Simulation summary

Within B3LYP-D4/C-PCM with 12 explicit outer waters, the aqueous [Mo(OH)(H2O)5]²⁺ ion (S = 3/2 state in an octahedral environment) is found to have a mean bond length from Mo to hydroxide of 2.063 Å, a mean bond length from Mo to water of 2.159 Å, a mean number of hydrogen bonds donated to the outer waters of 10.3 and a mean number of hydrogen bonds accepted from the outer waters of 4.3. the first intermediate in the aqueous cleavage of the Ti-O bond of Ti(OH)3-OTi(OH)3 (a cluster model of TiO2) by HF with H3O⁺ (3 further explicit waters, etchant at 1 mol/L, its parts already together, a path on which the metal first binds the new group; at this point: with the bond whole and a new group other than water on the metal) was studied in ωB97M-V/SMD//B3LYP-D4, where its Ti-O Wiberg bond order (bond to the leaving group) equals 0.95, its intrinsic atomic orbital charge on the central Ti equals 1.53 e, its intrinsic atomic orbital charge on the leaving O equals -0.69 e and its Ti-F Wiberg bond order (new bond) equals 0.76. Within ωB97X-D3(BJ), gaseous Ge(dmamp)2⁺ (doublet, cation of: bis(1-dimethylamino-2-methyl-2-propoxo)germanium) is found to have a zero-point energy of 11.087 eV. Within RPBE-D3//r2SCAN+rVV10, SiMe3F adsorbed on bare Si(100), with buckled dimers (p(2×2)) (coverage 0.85 per nm², reacted: split into SiC3H9 (on Si) and F (on Si), 1 Si-F bond opened) (remark: the same calculation in r2SCAN+rVV10 missed its lab check; other products may be lower) is found to have a reactive adsorption energy from the gas (negative if exothermic) of -1.81 eV. An O atom (bonded to Ru, and to 3 Mo of the surface; one of 3 alike) of intact adsorbed RuO4 on Mo(110) surface with a 1/2 ML (2×1) oxygen overlayer in threefold sites (surface coverage 0.89 nm⁻²) was studied in r2SCAN+rVV10 (remark: partly dissociated, with a bond stretched by over 18%; at best metastable, as a reacted form is lower; a bond of the surface opens), where its bond length O-Ru equals 2.06 Å, its shortest bond length O-Mo (to the surface) equals 2.07 Å, its longest bond length O-Mo (to the surface) equals 2.18 Å and its height above the adsorbate-free surface's top heavy atom equals 0.2 Å. an isolated slab with 6 metal-atom layers built from bulk ferroelectric Pca21 ZrO2 in the (001) orientation (polar axis c, with 2 × (O added as a peroxide) on each face per 27 Å² cell, faces named by its polarization as cut) was studied in r2SCAN+rVV10 (remark: not checked against measurements), where its energy of the crystal that it was cut from relative to the bulk monoclinic (P21/c) phase equals 34.8 meV per cation. The reaction [C5H7O2]* + Hf(MeCp)2Me(OMe) → Me* + [C5H7O2]Hf(MeCp)2(OMe) (Hf(MeCp)2Me(OMe) = methoxo(methyl)bis(methylcyclopentadienyl)hafnium) at a full inhibitor layer of acetylacetone (enol) (bound by Hacac + NH2* → C5H7O2* + NH3; 3.4 per nm²), less one molecule per cell, on amorphous Si3N4 with surface densities of 4.3 NH2 and 4.3 NH per nm² (surface cell area 1.16 nm², p = 10 Pa) was studied in transition-state theory on r2SCAN+rVV10 (remark: not checked against measurements; a higher saddle may lie on the way; an unconfirmed saddle; its edge-sharing tetrahedra may be unusually reactive; one patch of a glass that a learned potential made; the slab has a lower form; with estimated vibrations), where its log10 of the prefactor of the reaction from the adsorbed state in s⁻¹ (250 °C) equals 9.8 and its log10 of the rate constant of the reaction from the adsorbed state in s⁻¹ (250 °C) equals -22.8. an isolated pair of neutral Cl and K atoms (lowest electronic state found, spin-unrestricted) was studied in scalar-relativistic r2SCAN, where its expectation value of S² (1.6 Å apart) equals 0.00, its expectation value of S² (1.8 Å apart) equals 0.00, its expectation value of S² (2 Å apart) equals 0.00 and its expectation value of S² (2.2 Å apart) equals 0.00. Within PBE0-D3(BJ)/SMD//B3LYP-D4, the cleavage of the Si–N bond of the silicon nitride cluster model Si(NHSiH3)2F-NHSiH3 by H2SO4 in aqueous solution (with 3 extra waters treated explicitly, 1 mol L⁻¹ preassembled etchant, via an associative path other than the lowest path identified) (remark: this method missed its lab check; ωB97M-V's Si-N barriers are far below those from measured etch rates) is found to have a Gibbs energy barrier at 25 °C (largest rise from the reactants or any minimum reached first) of 42.5 kJ/mol. the aqueous half-reaction [MoOF4(H2O)]⁻ + e⁻ ⇌ [MoF4(OH)2]²⁻ was studied in PBE0-D3(BJ)/SMD//B3LYP-D4 with 12 explicit outer waters (remark: the method's mean absolute error on like measurements is 0.19 V), where its standard reduction potential vs SHE equals -0.63 V. the reaction BCl* + H* → HCl* + B* on Ir(111) was studied in rev-vdW-DF2 (remark: not checked against measurements), where its reaction energy (each species adsorbed separately) equals 1.80 eV. Within transition-state theory on optB88-vdW//r2SCAN+rVV10, Mo(CO)6 adsorbed on fluorine-terminated TiN(111) with fluorine on every site that the next nitrogen layer would occupy (in-plane cell area 0.93 nm²) (remark: not checked against measurements) is found to have a log10 of the rate constant of molecular desorption in s⁻¹ (150 °C) of 12.0 and a log10 of the rate constant of molecular desorption in s⁻¹ (250 °C) of 12.9. Within rev-vdW-DF2, the surface reaction SiI* + H* → HI* + Si* on the Si-terminated TaSi2(10-12) surface (remark: not checked against measurements) is found to have a reaction energy (each species adsorbed separately) of 1.37 eV. the reaction Ru(EtCp)(dmpd)* → Ru(CH3C(CH2)CHC(CH2)CH2)(EtCp)* + H* on Ru(10-15) (dmpd: 2,4-dimethylpentadienyl) was studied in RPBE//rev-vdW-DF2 (remark: the barrier may be far too high, as the path may not begin at the reactant's lowest pose), where its activation barrier from the adsorbed reactant equals 1.17 eV and its energy of the transition state relative to the gas-phase reactant equals -0.37 eV. Chlorine in an interstitial position (Cl_i) in wurtzite InN (μ_i = μ_i(pure element) for every species) was studied in r2SCAN with HSE06 band edges (remark: an unsure finite-size correction; a lower state may be missing; not checked against measurements), where its formation energy with Fermi level in mid gap equals 2.29 eV and its most stable charge with Fermi level in mid gap equals 1 e. the reactant complex of the gas-phase reaction MoOF4 + cyclo[NHSiH2NHSiH2] → MoO(cyclo[NSiH2NHSiH2])F3 + HF (singlet; second reactant: a molecular model of a silazane ring of two Si; surface modeled: silicon nitride) was studied in PBE0-D3(BJ)//ωB97X-D3(BJ) (remark: not checked against measurements; a structure keeps a stray imaginary mode), where its enthalpy at 298 K relative to the separated reactants equals -74.4 kJ/mol. Technetium replacing hafnium in monoclinic HfO2 (spin state with total moment 0 μB for defect charge +3 and 1 μB for defect charge +2) was studied in DD-r2SCAN (remark: the host also self-traps holes; such values missed their lab check), where its vertical photoionization energy (hole release from charge +3) equals 1.64 eV. Within optB88-vdW//r2SCAN+rVV10, the reaction O-H* + MoO2Cl2 → O-MoO2Cl* + HCl at a full inhibitor layer of bis(dimethylamino)dimethylsilane (bound by SiMe2(NMe2)2 + 2 H* → SiC4H13N* + C2H7N; 2.0 per nm²), less one molecule per cell, on a-WO3 surface (4.1 OH nm⁻²) representing the native oxide of tungsten (in-plane cell area 1.46 nm²) (remark: not checked against measurements; one patch of a glass that a learned potential made) is found to have a reaction energy (from the separated reactants to the adsorbed products) of -1.18 eV and a reaction energy (from the separated reactants to the separated products) of -0.58 eV. Within r2SCAN-D4//ωB97X-D3(BJ), the unimolecular decomposition of GeFCl3(g) to GeFCl2(g) and Cl(g) (remark: not checked against measurements) is found to have a bond dissociation energy at 0 K of 3.77 eV. the reaction CHNC(CH3)NC* + O* → CNC(CH3)NC* + OH* on Rh(111) was studied in harmonic transition-state theory on r2SCAN+rVV10//rev-vdW-DF2 (remark: the same calculation in rev-vdW-DF2 missed its lab check on barriers; the slab's lower magnetic state isn't used), where its log10 of the forward rate constant in s⁻¹ (200 °C, per site at unit coverages) equals -1.2, its log10 of the forward rate constant in s⁻¹ (300 °C, per site at unit coverages) equals 1.4, its log10 of the forward rate constant in s⁻¹ (400 °C, per site at unit coverages) equals 3.2 and its log10 of the backward rate constant in s⁻¹ (300 °C, per site at unit coverages) equals -0.8. An In atom (with a share of the trapped electrons; neighbours O at 2.06, 2.09 and 2.25 Å; nearest metal In at 2.76 Å; 2.13 Å from the defect) at an O vacancy holding one H (charge -1; as H on metal; the missing O was bonded to 2 In and 2 Zn; nearest metals In at 1.5 Å, In at 2.1 Å, Zn at 2.5 Å, Zn at 2.6 Å and Ga at 3.9 Å) in a-InGaZnO4 at a low density of 5.24 g/cm³ was studied in r²SCAN (remark: such values missed their lab check, which had only other elements; a learned potential made the glass; metals trap two of the electrons, and in HSE06 such forms are almost never as stable as charge +1; the sign means little, as η is near 1), where its quadrupole coupling C_Q of ¹¹⁵In equals -282 MHz and its field-gradient asymmetry η equals 0.99. An O atom (bonded to 1 Ga and 2 Zn; 1.53 Å from the defect) at interstitial H (charge -1; as a hydroxyl; nearest metals Zn at 2.4 Å, Ga at 2.5 Å, Zn at 2.6 Å, Ga at 2.7 Å and Zn at 2.7 Å) in amorphous In-Ga-Zn oxide (In:Ga:Zn = 1:2:1) was studied in HSE06 on r2SCAN geometries (remark: such values missed their lab check; a learned potential made the glass; it may ionize in a larger cell; metals trap two of the electrons, and in HSE06 such forms are almost never as stable as charge +1), where its quadrupole coupling C_Q of ¹⁷O equals 4.88 MHz. the gas-phase reaction NiCl2(SMe2) → NiCl2 + Me2S was studied in PBE0-D3(BJ), where its Ni-S distance to the leaving ligand in the reactant equals 2.313 Å, its total Wiberg-Mayer bond order to the leaving ligand equals 0.39, its relaxed force constant of the bond that breaks equals 90 N/m, its Bader charge on the leaving ligand in the reactant equals 0.22 e and its electronic dissociation energy to unrelaxed fragments equals 133 kJ/mol. the MoSi2(10-11) surface reaction SiClF3* → SiClF2* + F* (hexagonal crystal structure, Si-terminated slab) was studied in rev-vdW-DF2, where its Si-F distance in the transition state (breaking bond) equals 1.73 Å, its magnitude of the transition state's imaginary frequency (rigid slab) equals 105 cm-1, its net Bader charge on the adsorbate in the transition state equals -0.40 e and its zero-point correction to the forward barrier equals -0.04 eV. Within PBE0-D3(BJ)/SMD//B3LYP-D4, the aqueous cleavage of the Si-O bond of Si(NHSiH3)2(OH)-OSiH3 (a cluster model of silicon oxynitride) by HF2⁻ (3 further explicit waters, etchant at 1 mol/L, associative path) (remark: this method missed its lab check) is found to have a Gibbs energy barrier at 25 °C (largest rise from the reactants or any minimum reached first) of 53.4 kJ/mol and a log10 of the Eyring rate per bond in s⁻¹ (25 °C, 1 mol/L of etchant) of 3.4. Within GGA-PBEsol, polar orthorhombic ZrO2 with Ce substituting for 6.25% of the cations (ε_biax = +1%, (111) film, one Zr30Ce2O64 SQS, monodomain, axes: 1 long, 3 along P (P = 0 in fluorite)) (remark: not checked against measurements) is found to have an elastic constant C44 of 76 GPa, an elastic constant C55 of 71 GPa and an elastic constant C66 of 106 GPa. A Zn atom (with a share of the trapped electrons; neighbours O at 1.98, 2.06 and 2.07 Å; nearest metal Zn at 2.61 Å; 1.7 Å from the defect) at an O vacancy (charge 0; the missing O was bonded to 1 In and 3 Zn; nearest metals Zn at 1.7 Å, Zn at 1.8 Å, In at 2.0 Å, Zn at 2.4 Å and In at 3.3 Å) in indium zinc oxide (amorphous, 1 In per 3 Zn) was studied in r2SCAN ΔSCF (remark: not checked against measurements; a learned potential made the glass), where its core-level Zn 2p binding-energy shift (relative to its element's mean in the defect-free film) equals 0.19 eV. the reaction NiI* → Ni* + I* on Ni(111) was studied in rev-vdW-DF2 (remark: this method puts whole depositions too far uphill), where its reaction energy (each species adsorbed separately) equals 0.05 eV. an adatom of lanthanum on the (001)-oriented surface of ThSi2-type LaSi2 terminated by silicon atoms (without reconstruction, thermodynamically most stable termination) was studied in GGA-PBEsol (remark: not checked against measurements; this ideal face wouldn't be stable in equilibrium), where its effective formation energy (against the bulk, stoichiometric crystal at 300 °C) equals 1.94 eV. Within rev-vdW-DF2, the reaction CH3N(CH2)CH3* → N(CH3)2* + CH2* on Al-terminated γ-TiAl(110) (remark: not checked against measurements) is found to have a reaction energy (each species adsorbed separately) of -0.75 eV. the gas-phase reaction e + BH2F → BHF + H⁺ + 2e was studied in CCSD(T)//ωB97X-D3(BJ) (remark: not checked against measurements), where its thermochemical threshold energy at 0 K equals 18.06 eV. As-doped Ge (Fd-3m, 8.1×10²⁰ cm⁻³, 1.85 at.% substitutional As) (periodic dopants in charge state q = 0, undoped lattice parameters from r2SCAN, w/o SOC, CB edge taken as E_c(L)) was studied in LAK on r2SCAN geometries (remark: the same calculation in HSE06 missed its lab check), where its calculated change in the band gap on doping (between the host-like band edges) equals -0.067 eV.